First-principles data

- SnGe [Pmna]: GFN1-xTB (tight binding) volume 28.3 Å³/atom
- CsIKNO₈ [I4̄m2]: PBE volume 19.5 Å³/atom
- anduoite (ruthenium diarsenide), under uniaxial strain of +1.5% in the [010] direction: PBEsol calculated minimum direct energy gap 0.794 eV
- BiCl₁₂Cs₄Ta [R3̄m]: PBE harmonic average of the effective mass of holes over crystal directions 3.353 m_e
- MnS₂Zn [Cm], (010)-plane biaxial strain: +1.5%: PW91 net spin moment 0.00 μB/atom
- BaSrTi2O6 [P4/mmm]: PBE ρ 5.495 g cm⁻³, average nearest-neighbor distance 2.142 Å, a 3.979 Å, lattice parameter c 7.954 Å, avg. NN distance at the Ti site (6 neighbors) 1.989 Å
- TaTi [Cmmm]: PBEsol lowest zone-centre optic mode frequency (negative when imaginary) 14.85 1/cm
- Sc2AlGaO6 [R3], +3.6% biaxial strain in the (0001) plane: GW (G0W0 from PBE) calculated band gap 5.35 eV
- Hg₂SSe [P6₃mc]: WC calculated band gap 0.00 eV
- NbSTe [P6̄m2], constrained to the ReSTe lattice: r²SCAN+rVV10 electronic DOS in a window of about ±0.2 eV centered on the Fermi energy 1.132 states/eV per atom
- As₂Ga₂InN [P3m1]: PBE E_form 0.06 eV/atom
- zinc oxide: HSE06@PBE calculated band gap 2.56 eV; vs observed: band gap = 3.3 eV (adamantine, 300 K)